cubic Ta3Al2C (P4132, #213) by r2SCAN => formation energy -0.5 eV/atom
rhombohedral Pt3NiO8 (R-3m, #166) by r²SCAN+rVV10 => formation energy -0.7 eV/atom
monoclinic FrRbK2BrCl3 (Pm, #6) by PET-MAD-S 1.6 (machine-learned potential) => formation energy -2.2 eV/atom
TaW2ReSe8 (Pmm2) by HSE06+D3(BJ) => formation energy -0.6 eV/atom
orthorhombic MgHg2S3 (Cmc21, #36) by N12 (remark: doubtful: it includes the strain energy of another functional's geometry) => formation energy -0.5 eV/atom
orthorhombic Bi2SiO5 (Cmc21, #36) by WC (remark: doubtful: it includes the strain energy of another functional's geometry) => formation energy -1.9 eV/atom
α-Zn3V2O8 by LDA (remark: doubtful: it includes the strain energy of another functional's geometry) => formation energy -2.2 eV/atom
rhombohedral K2O6IBr (R3m, #160) by SevenNet-0 (machine-learned potential) => formation energy -0.9 eV/atom
tetragonal PdCu19 (P4/mmm, #123) by HSE06 => formation energy 0.0 eV/atom
tetragonal PdAuAl4 (P4/mmm, #123) by r²SCAN+D3(BJ)-ATM+SOC (remark: doubtful: it includes the strain energy of another functional's geometry) => formation energy -0.6 eV/atom
tetragonal ordered InP0.5Sb0.5 (I-42d, #122) by HSE06 => formation energy -0.3 eV/atom
cubic MgCu3O4 (Pm-3m, #221) by RPA@r²SCAN => formation energy -1.2 eV/atom
SrZnGa2 (Cmcm) by MACE-MPA-0 (machine-learned potential) => formation energy -0.3 eV/atom
monoclinic Sr2BiSbO2S3 (Cm, #8) by BLYP (remark: doubtful: it includes the strain energy of another functional's geometry) => formation energy -1.6 eV/atom
monoclinic Cs2CdAsH (P21/m, #11) by r2SCAN => formation energy -0.4 eV/atom
monoclinic Au6AgIn3 (P21/m, #11) by r2SCAN => formation energy -0.2 eV/atom